Simulation summary

| Crystal | Symmetry | Case | Functional | a-axis length [Å] | Unit cell dimension c [Å] | ρ_calc [g/cm³] | Mean nearest-neighbour (NN) spacing [Å] | Shortest center-to-vertex distance in the Al coordination polyhedron [Å] | Largest Al–ligand distance in the first coordination shell [Å] |
|---|---|---|---|---|---|---|---|---|---|
| In₂Al₅P₃As₄ | R3m, no. 160 | uniaxial strain ∥ [0001]: -1.5% | DFT (r2SCAN) | 4.053 | 68.28 | 3.882 | 2.430 | 2.341 | 2.468 |